{"compound": "Hf3SnC4", "space_group": "Pm", "method": "GGA-PBEsol", "volume per atom [A^3/atom]": 13.5}
{"compound": "Si4CSn3", "space_group": "Cm", "system": "pressurized to 1 GPa", "method": "BEEF-vdW", "volume per atom [A^3/atom]": 22.1}